With r2SCAN+rVV10, we obtain for HfO₂:(La,P) in the polar Pca2₁ phase, on 3.12% and 3.12% of cation sites respectively (stress-free, one SQS (Hf₃₀LaPO₆₄), homogeneous switching, polar layers become spacers and spacers become polar) (remark: another path to the same state is lower) a V/N_cation at the transition state of 36.17 Å3 and a computed bandgap energy (at the transition state) of 4.40 eV.
With rev-vdW-DF2//r2SCAN+rVV10, we obtain for the reaction Sc(DME)* + 3 F* → Sc vacancy + ScF3(DME)(g) (DME = 1,2-dimethoxyethane) at a top Sc atom (originally bonded to 5 F) on 5-coordinated surface site of ScF₃ (100) (1.62 nm² surface cell) (remark: not checked against measurements; includes a rearrangement of the surface; the vacancy's form may be peculiar to r2SCAN+rVV10) a ΔE_des of the etch product of 5.05 eV.
With LAK on r2SCAN geometries, we obtain for a Ga atom (bonded to 4 O at 1.83 to 1.85 Å) in amorphous oxide of Ga and Zn in the atomic ratio 1:1 (defect-free, melt-quenched sample 5) (remark: such values missed their lab check; a learned potential made the glass) a C_Q (e²qQ/h) of ⁷¹Ga of -11.1 MHz.
Calculations on the prereaction complex for gas-phase formation of WO₂(CH₃S)Cl and HCl from WO₂Cl₂ and CH₃SH by protonolysis (S = 0) with PW6B95-D3(BJ)//ωB97X-D3(BJ) (remark: not checked against measurements) yield a ΔH_298 with respect to the isolated reactants of -42.8 kJ/mol.